{"formula": "willemite-II Si₃N₄", "case": "carbon substituting for nitrogen, substitution level 1/16", "xc": "PBE", "lattice parameter a [Å]": 6.534, "average nearest-neighbor distance at the 3-coordinate dopant site [Å]": 1.834, "atomic volume change ΔΩ/Ω_0 [%]": 1.196}
{"formula": "Ti₂PBr", "sg": "P6̄m2", "xc": "PBE", "remark": "without LO-TO splitting", "ω_max(Γ) [cm^-1]": 364}
{"formula": "Na₂Li₂Ba₃SrH₁₂", "sg": "P4̄m2", "case": "lead substituting for lithium, substitution level 1/4", "xc": "PBE+D3(BJ)", "remark": "doubtful: it includes the strain energy of another functional's geometry", "substitution energy E_sub [eV]": 4.59}
{"formula": "HfZrS₂Te₂", "sg": "Pm", "case": "neutral hafnium-site vacancy (site 2 of 2), 24-atom supercell, elemental reference states", "xc": "LDA", "remark": "doubtful: it includes the strain energy of another functional's geometry", "formation enthalpy [eV]": 4.87}
{"formula": "ThCu2", "sg": "P6/mmm", "case": "neutral Th vacancy, 36-atom cell", "xc": "r2SCAN", "density of states within about 0.4 eV of the Fermi energy [states/eV per atom]": 0.671}
{"formula": "Sn₃Ge₅S₄Se₄", "sg": "Pm", "case": "nanosheet, 1L", "xc": "r²SCAN+rVV10", "calculated minimum direct band gap [eV]": 1.313}
{"formula": "TlGaSSe", "sg": "P3m1", "case": "nanosheet, 2 ML", "xc": "SevenNet-0+D3(BJ) (machine-learned potential)", "energy of cleavage [J/m²]": 0.43}
{"formula": "Pb₂ZrTiO₆", "sg": "I4mm", "case": "neutral oxygen-site vacancy (next to 1 Ti), 30-atom supercell", "xc": "PBE", "average nearest-neighbor outward relaxation at the defect site [Å]": 0.150, "greatest distance moved by any host atom [Å]": 0.150}
{"formula": "In4P3As", "sg": "Cm", "case": "(010) surface, 4.2 Å film", "xc": "r2SCAN", "γ_surf [J/m²]": 0.52}
{"formula": "SnSi₄Ge₅", "sg": "I4̄m2", "case": "aluminum substituting for silicon (site 1 of 2), doped with 12.5% aluminum", "xc": "PBEsol", "lattice parameter a [Å]": 3.987, "length of lattice vector c [Å]": 28.66, "average nearest-neighbor distance at the 4-coordinate dopant site [Å]": 2.458, "atomic volume change ΔΩ/Ω_0 [%]": 1.060}
{"formula": "InGaAlAs₃", "sg": "P3m1", "xc": "PBEsol", "C33 [GPa]": 130.4, "C44 [GPa]": 30.83}
{"formula": "zinc-blende CdS", "case": "(110) facet, thickness t = 4.2 Å", "experiment": "CdS (phase not stated): ionisation energy = 6.7 eV (single crystal, (110) face, 1x1 surface)", "xc": "PW91", "E_vac − E_VBM [eV]": 5.98}